Computed values

Within r2SCAN+rVV10, C14H22Cu3O16S2 in P-1 is found to have a B_0 of 20 GPa. Within r2SCAN+U, VSrO3 in P21/m, no. 11 is found to have a B_0 of 85 GPa. Pd9Hf5P7 in Amm2, no. 38 was studied in r2SCAN, where its B_0 equals 160 GPa. Within r2SCAN, Li2La2Ge3 in Cmcm is found to have a B_0 of 62 GPa.